Simulation summary

According to MEAM (force field), FeCo7 (P4/mmm) has a volume per atom of 11 A^3/atom.
According to GLLB-SC, MgCu2SiS4 (Pmn21) (+1.5% (100) biaxial strain) has a calculated minimum direct band gap of 3.652 eV. When unstrained MgCu2SiS4 (orthorhombic, Pmn21) is measured, the band gap is 3.2 eV.
According to PBEsol, Ba2IrPtIn4 (Amm2) has a ΔH_f of -0.5 eV per atom.
At the PBEsol level, Ti2TaNbNi2Al10 (I4/mmm) shows a min. optical phonon freq. at Γ (imag. as negative) of 77.69 cm⁻¹.
At the MACE-MPA-0 (machine-learned potential) level, Pt2TiTeSe5 (Cm) (fixed Pt2PdTeSe5 cell) (remark: doubtful: it relaxed to a cell whose proportions differ from the given one's by over 8%) shows a K_0 of 43 GPa.
At the r²SCAN+D3(BJ) level, Pt3TeS3Se2 (P3m1) shows a volume per atom of 20 A^3/atom.
According to SevenNet-0 (machine-learned potential), Ba2Cu2Cd2O5 (C2/m) has a K_0 of 78 GPa.
According to OFR2, VZnGa (P63/mmc) (at 1.5 GPa) has a magnetic moment of 0.4 Bohr magnetons per atom.
According to mBEEF, La2Cu2AlInGa4 (Pmm2) (-0.75% (100) biaxial strain) has a volume per atom of 19 A^3/atom.
At the PBEsol+D3 level, AsOF (Cc) shows a harmonic mean of the directional hole effective masses of 1.637 m₀.
According to CHGNet 0.3.0 (machine-learned potential), ReRu4Co3 (Cmm2) (external pressure of 1.5 GPa) has a volume per atom of 13 A^3/atom.
At the PBEsol level, AgGaTeS (I212121) (remark: doubtful) shows a harmonic mean of the directional hole effective masses of 0.169 m₀.
At the HSE06+D3 level, C6H8N2O2 (P21/c) (-1% (010) biaxial strain) shows a calculated E_g of 3.2 eV.
According to MACE-MPA-0 (machine-learned potential), HfPdAg (I4mm) (remark: without LO-TO splitting) has a highest phonon wavenumber at q = 0 (without LO–TO splitting) of 176 cm⁻¹.
At the r²SCAN+rVV10 level, Na2AsGeH (P21/m) shows a calculated E_g of 0.8 eV.
According to r2SCAN, BaAg2SnSSe3 (Cm) has a ΔH_f of -0.9 eV per atom.